| formula | space group | case | theory | remark | result |
|---|---|---|---|---|---|
| missing oxygen atom in amorphous Ga-Zn oxide with an Ga-to-Zn atomic ratio of 2:1 | - | mean over samples | HSE06 (relaxed in HSE06) + transition-state theory with r2SCAN prefactors | a learned potential made the glass; not checked against measurements | activation energy of the defect's diffusivity (charge +2, 100 to 400 °C) 1.57 eV |
| bare (0001) face of cobalt | - | reaction Mo(C6H6)2 → C12H11Mo* + H* (by C-H scission), surface cell area 0.84 nm², p = 10 Pa | transition-state theory on r2SCAN+rVV10 | this method missed its lab check on sticking probabilities; a higher saddle may lie on the way; crowded by its periodic images; the adsorbed molecule has a nearly broken bond | Arrhenius activation energy of the reaction from the adsorbed state (250 °C) 0.52 eV; log10 of the prefactor of the reaction from the adsorbed state in s⁻¹ (250 °C) 12.4; log10 of the rate constant of the reaction from the adsorbed state in s⁻¹ (250 °C) 7.4 |
| unsupported 8-cation-layer Hf0.5Zr0.5O2 (011) slab cleaved from the antipolar Pbca phase | - | indices based on a 10.0 × 5.2 × 5.1 Å unit cell, layered Hf/Zr ordering, bare surfaces | r2SCAN+rVV10 | not checked against measurements | mean bond length in cation layer 1 (counted from the face with the higher vacuum level) 2.042 Å; mean bond length in cation layer 2 (counted from the face with the higher vacuum level) 2.135 Å; mean bond length in cation layer 3 (counted from the face with the higher vacuum level) 2.147 Å; mean bond length in cation layer 4 (counted from the face with the higher vacuum level) 2.143 Å; mean bond length in cation layer 5 (counted from the face with the higher vacuum level) 2.143 Å; mean bond length in cation layer 6 (counted from the face with the higher vacuum level) 2.146 Å |
| gaseous CoOCl | - | name: chlorooxocobalt | binary-encounter-Bethe (BEB) theory on Hartree-Fock orbitals with an ωB97M-V threshold | not checked against measurements; its ionization threshold is unsure; Hartree-Fock's electronic state may differ from DFT's | total electron-impact ionization cross section at 100 eV 7.06 Å²; total electron-impact ionization cross section at 200 eV 6.03 Å²; total electron-impact ionization cross section at 500 eV 3.85 Å²; total electron-impact ionization cross section at 1000 eV 2.43 Å² |
| gas-phase abstraction reaction of SiCl4 with SiH3 to give SiCl3 and SiH3Cl | - | - | ωB97M-V//ωB97X-D3(BJ) | this method missed its lab check on activation energies | activation enthalpy at 298 K (from separated reactants, doublet path) 70.9 kJ/mol |
| hydrogenated amorphous silicon carbonitride (SiCN:H) with 39% H (modelled as Si36N22C28H54) | - | reaction Si-CH3 + NH3 → Si-NH2 + CH4 of one molecule with one Si-CH3 bond, mean over 3 typical bonds | r2SCAN on r2SCAN+rVV10 geometries | the same calculation in r2SCAN+rVV10 missed its lab check on reaction energies; the glass is a bond-switching model | reaction energy (from the free gas and the empty glass, with the by-product removed to the gas, negative if favourable) -0.81 eV |
| Ti(NH3)F3(ads) → Ti(NH2)F3(ads) + H(ads) on TiN(100) with mixed N/Ti termination | - | - | r2SCAN+rVV10//rev-vdW-DF2 | the same calculation in rev-vdW-DF2 missed its lab check | activation barrier from the adsorbed reactant 0.49 eV |
| bare (10-10) face of AlN | - | C atom (bonded to 3 H and Al, and to Al of the surface) of intact adsorbed AlMe3, surface coverage 1.08 nm⁻² | HSE06 ΔSCF on r2SCAN+rVV10 geometries | not checked against measurements; at best metastable, as a reacted form is lower | core-level C 1s binding-energy shift (relative to C bonded to 3 H and Al in gaseous AlMe3) -0.65 eV |
| amorphous SiO2 with 4.1 OH per nm² | - | band of the Si-O stretch of OH bonded to Si (mixed with the motion of the slab's own bonds; the lower in wavenumber of 2 such; one mode per cell) at the reacting site before the step O-SiHCl2* + H2O → O-SiHCl(OH)* + HCl (earlier: SiHCl3 binds at O-H and loses Cl as HCl), 1.5 nm² cell | GGA-PBEsol | not checked against measurements; one small patch, and a learned potential made the glass | infrared intensity (per cell, field normal to the surface) 15 km/mol |
| Cl atom loss on electron ionization of gaseous MoH2Cl3 leaving a rearranged MoH2Cl2⁺ cation and 2 free electrons | - | - | r2SCAN-D4//ωB97X-D3(BJ) | not checked against measurements; a ground state's spin is unsure | thermochemical threshold energy at 0 K 12.16 eV |
| t-ZrO2 (112) slab in vacuum (P42/nmc, 8 cation layers) | - | orientation given for a 3.6 × 3.6 × 5.2 Å bulk cell, 1×2 slab cell, adsorbate-free | r2SCAN+rVV10 | not checked against measurements; it may have no barrier to the lower form; only metastable | mean cation Bader charge in cation layer 7 (counted from the face with the higher vacuum level) 2.66 e; mean cation Bader charge in cation layer 8 (counted from the face with the higher vacuum level) 2.60 e |
| OH⁻-mediated Si–Ge bond scission in the SiGe model cluster Si(GeH3)(OH)2-GeH3 in water | - | associative pathway, 3 additional explicit waters, etchant concentration 1 mol/L | ωB97M-V/SMD//B3LYP-D4 | this method missed its lab check; the change with temperature is unreliable; ωB97M-V's barriers for Ge and SiGe are far above those from measured etch rates | Gibbs energy barrier at 80 °C (largest rise from the reactants or any minimum reached first) 50.0 kJ/mol; log10 of the Eyring rate per bond in s⁻¹ (80 °C, 1 mol/L of etchant) 5.5 |
| amorphous In-Ga-Zn oxide (In:Ga:Zn = 1:1:2) | - | O atom (bonded to 2 In and 1 Ga at 1.81 to 2.10 Å), defect-free, quenched sample 6 | LAK on r2SCAN geometries | such values missed their lab check; a learned potential made the glass | quadrupole coupling C_Q of ¹⁷O 3.97 MHz |
| Al3Ru2 | I4/mmm, tetragonal | complex of one Ru atom on an Al site and one Al vacancy | RPBE | the same calculation in r2SCAN missed its lab check on diffusion in compounds; its lowest form is Ru vacancy plus 2 × Ru on Al's site; uses lower magnetic states in which it wasn't relaxed | effective formation energy (stoichiometric crystal at 300 °C) 3.13 eV |
| Si–Ge oxidation by H2O2(aq) in SiGe modeled as the SiH3-GeH3 cluster | - | 3 additional explicit water molecules, 1 M etchant, stepwise oxidation | DLPNO-CCSD(T)/CBS//B3LYP-D4 plus ωB97M-V/SMD solvation | this method missed its lab check; the change with temperature is unreliable; ωB97M-V's barriers for Ge and SiGe are far above those from measured etch rates | log10 of the Eyring rate per bond in s⁻¹ (80 °C, 1 mol/L of etchant) -9.5 |
| 4H-SiC | - | hydrogen interstitial neighboring a vacant silicon site, 4H polytype, charge -3, Cs symmetry, local vibrational mode: the 3rd highest of 3 found about its light atoms, a bend or wag of H across its bond to C | PBEsol at r2SCAN's lattice | further local modes may be missing | harmonic wavenumber 975 cm-1 |